{"formula": "hydroxylated α-Al2O3(0001), with 15.3 bridging OH per nm²", "case": "band of the bend of OH bonded to two Al (the lower in wavenumber of 2 such; 2 modes per cell) at the reacting site before the step O-H* + RuCp2 → O-Ru(C5H5)* + CpH, 1.4 nm² cell", "xc": "r2SCAN+rVV10", "remark": "not checked against measurements; less sure, as it couples to atoms that were held", "out-of-plane IR intensity per cell [km/mol]": 2.6}
{"formula": "otherwise H-covered Si(110)", "case": "band of the bend of SiH bonded to Ge and two Si (2 modes per cell) at the reacting site before the step Br* + H* → HBr(g) (at two bonded surface atoms (Ge-Br and Ge-H)), 1.3 nm² cell", "xc": "r2SCAN+rVV10", "remark": "not checked against measurements", "out-of-plane IR intensity per cell [km/mol]": 1.7}
{"formula": "clean Ru(0001)", "case": "band of the symmetric Ru-Si stretch of SiH bonded to three Ru (one mode per cell) at the reacting site after the step SiH3(NiPr2) → SiH3* + NiPr2*, lateral cell size 1.0 nm²", "xc": "rev-vdW-DF2", "remark": "not checked against measurements; the product may have lower forms", "out-of-plane IR intensity per cell [km/mol]": 1.3}
{"formula": "amorphous InGaZnO4 with 6.9 OH/nm²", "case": "band of the umbrella of CH3 bonded to Sn (2 modes per cell) at the reacting site after the step O-SnMe3* + H2O → O-SnMe2(OH)* + CH4 (earlier: SnMe4 binds at O-H and loses Me as CH4), lateral cell size 1.2 nm²", "xc": "rev-vdW-DF2", "remark": "not checked against measurements; one small patch, and a learned potential made the glass; the product may have lower forms", "out-of-plane IR intensity per cell [km/mol]": 0.7}
{"formula": "α-cristobalite SiO2(101) surface with 4.9 single silanol groups per nm²", "case": "band of the Hf-O stretch of OH bonded to Hf (mixed with the bend of OH bonded to Hf; the 2nd highest in wavenumber of 3 such; one mode per cell) at the reacting site before the step Hf-O-H* + InMe3 → Hf-O-InMe2* + CH4 (earlier: HfCl4 binds at O-H and loses Cl as HCl, then H2O replaces the grafted group's Cl with OH, releasing HCl (three times)), lateral cell size 1.6 nm²", "xc": "DFT (PBEsol)", "remark": "not checked against measurements; less sure, as it couples to atoms that were held; rough, from few k-points", "sum of the two in-plane components of the infrared intensity per cell [km/mol]": 52}
{"formula": "clean Rh(111)", "case": "band of the umbrella of CH3 bonded to Si (3 modes per cell) at the reacting site after the step SiMe3(NMe2) → SiMe3* + NMe2*, lateral cell size 1.0 nm²", "xc": "rev-vdW-DF2", "remark": "not checked against measurements; the product may have lower forms", "out-of-plane IR intensity per cell [km/mol]": 2.0}
{"formula": "bare Co(0001)", "case": "band of the bend of CH bonded to two C and Co (the 3rd highest in wavenumber of 3 such; 2 modes per cell) at the reacting site after the step aniline → NHPh* + H* (aniline dissociates at a bond to H), 0.8 nm² cell", "xc": "rev-vdW-DF2", "remark": "not checked against measurements; the product may have lower forms", "out-of-plane IR intensity per cell [km/mol]": 19}
{"formula": "β-Si3N4(0001) with 6.0 NH2 and 6.0 NH per nm²", "case": "band of the scissor of NH2 bonded to Si (one mode per cell) at the reacting site after the step N-H* + HfCl4 → N-HfCl3* + HCl, 1.5 nm² cell", "xc": "rev-vdW-DF2", "remark": "not checked against measurements; the product may have lower forms", "out-of-plane IR intensity per cell [km/mol]": 19}
{"formula": "hydroxylated monoclinic HfO2(-111), with 2.3 terminal OH and 2.3 bridging OH per nm²", "case": "band of the Hf-O stretch of OH bonded to two Hf (mixed with the bend of OH bonded to two Hf; one mode per cell) at the reacting site after the step O-H* + O-Hf(OH)3* → (O)2Hf(OH)2* + H2O (earlier: HfCl4 binds at O-H and loses Cl as HCl, then H2O replaces the grafted group's Cl with OH, releasing HCl (three times)), 1.3 nm² cell", "xc": "DFT (PBEsol)", "remark": "not checked against measurements; the product may have lower forms", "out-of-plane IR intensity per cell [km/mol]": 8.6}
{"formula": "clean Mo(110)", "case": "band of the symmetric C-H stretch of CH3 bonded to C (2 modes per cell) at the reacting site after the step Ru(dmbd)(CO)3 → Ru(dmbd)(CO)2* + CO* (dmbd = 2,3-dimethylbutadiene), lateral cell size 1.1 nm²", "xc": "r2SCAN+rVV10", "remark": "not checked against measurements; the product may have lower forms", "out-of-plane IR intensity per cell [km/mol]": 9.8}
{"formula": "Si0.5Ge0.5(100) in which the dimer Si carries OH and the dimer Ge carries H, alternating sides along the row", "case": "band of the antisymmetric Mo-O stretch of O bonded to Mo (one mode per cell) at the reacting site after the step O-H* + MoO2Cl2 → O-MoO2Cl* + HCl, lateral cell size 1.2 nm²", "xc": "r2SCAN+rVV10", "remark": "not checked against measurements; one random arrangement of the alloy; the product may have lower forms", "out-of-plane IR intensity per cell [km/mol]": 0.8}